Computed values

With r²SCAN, we obtain for a 2D sheet of ordered GaSe0.5S0.5 a lowest q = 0 optical phonon frequency ν_opt (minus sign if imaginary) of 65.82 cm-1.

With PBE+U, we obtain for Sr3VRuO7 [I4mm, #107] a cell length a of 3.935 Å and a unit cell dimension c of 20.40 Å.